Simulation summary

Calculations on V₃P₂O₇F₂ [P3̄m1, trigonal] with r2SCAN+U yield a theoretical bandgap energy of 3.28 eV.

Calculations on AgBiTe2 [P63mc] with r2SCAN+rVV10 yield a theoretical bandgap energy of 0.86 eV. Experiment gives AgBiTe2 (rocksalt (B1), Fm-3m) a band gap of 0.3 eV.

With PBE, we obtain for intermetallic Mg₂PtCuIn₂ [C2, monoclinic] a theoretical bandgap energy of 0.00 eV.

Calculations on BiLaO₂Cl₂ [Imma, orthorhombic] with r2SCANh yield a theoretical bandgap energy of 5.10 eV.

With HSEsol, we obtain for lithium barium telluride (Li₂BaTe₂) [I4/mmm, tetragonal] a theoretical bandgap energy of 1.89 eV.

With r2SCAN, we obtain for barium iron niobium oxide (Ba₃FeNbO₇) [I4mm, tetragonal] a theoretical bandgap energy of 0.41 eV.

Calculations on chalcopyrite AlLiTe₂ (start: r²SCAN) with GW (G₀W₀@r2SCAN) yield a theoretical bandgap energy of 3.74 eV.

With HSE06, we obtain for cesium barium fluoride (Cs₂BaF₄) [Pbam, orthorhombic] a theoretical bandgap energy of 7.33 eV.

Calculations on KPO₃ [Pnma, orthorhombic] with DD-r2SCANH yield a theoretical bandgap energy of 9.75 eV.

With r2SCAN, we obtain for sodium barium iridium oxide (Na₂Ba₂Ir₂O₉) [C2/c, monoclinic] a theoretical bandgap energy of 0.68 eV.

Calculations on sodium lead fluoride (Na₃PbF₆) [P2₁/c, monoclinic] with HSE06 yield a theoretical bandgap energy of 1.30 eV.

Calculations on cubic BaF2 [Fm-3m] with DD-r2SCANH with spin-orbit coupling yield a theoretical bandgap energy of 11.75 eV. Experiment gives BaF2 (Fm-3m) a band gap of 10.59 eV.

Calculations on beta-Mg3As2 [P-3m1] (start: r²SCAN) with GW (G₀W₀@r2SCAN) yield a theoretical bandgap energy of 1.97 eV. Experiment gives Mg3As2 (cubic, Ia-3) a band gap of 2.6 eV.

With an optimally tuned hybrid with spin-orbit coupling, we obtain for delafossite CuAlO2 [R-3m] a theoretical bandgap energy of 4.03 eV.

Calculations on B₂SeS₂ [Cm, monoclinic] with HSE06 yield a theoretical bandgap energy of 2.13 eV.

Calculations on Ag₂K₃Te₂Cl [R3̄m, rhombohedral] (start: r²SCAN) with GW (G₀W₀@r2SCAN) yield a theoretical bandgap energy of 1.96 eV.

Calculations on cubic perovskite RbGeI₃ with HSE06 yield a theoretical bandgap energy of 0.77 eV.

Calculations on strontium zinc hafnium nitride (Sr₂Zn₂HfN₄) [R3̄m, rhombohedral] with HSE06 yield a theoretical bandgap energy of 1.67 eV.

Calculations on copper fluoride (CuF₃) [P6/mmm, hexagonal] with r2SCAN yield a theoretical bandgap energy of 1.31 eV.

With PBE, we obtain for sodium gadolinium fluoride (NaGd₂F₇) [P2₁, monoclinic] a theoretical bandgap energy of 4.46 eV.

Calculations on Cs3Sb [Pm-3m] with HSE06 yield a theoretical bandgap energy of 0.00 eV. As measured, Cs3Sb (phase not stated) has a band gap of 1.6 eV (direct).

With r2SCANh, we obtain for Ca₃P₂O₈ [R3̄m, rhombohedral] a theoretical bandgap energy of 7.34 eV.

Calculations on Ir₃SbS₄ [Cc, monoclinic] with r2SCAN+rVV10 yield a theoretical bandgap energy of 0.83 eV.

With HSE06+D3, we obtain for NaSbTeSe [Cc] a theoretical bandgap energy of 0.40 eV.